Calculated properties

1. polar Pca2₁ HfO2 with cation-site fractions of 9.38% Sc and 9.38% P, σ = 0, single SQS configuration, Hf26Sc3P3O64: r²SCAN+rVV10 mean interatomic distance from P to its bonded neighbors 1.563 Å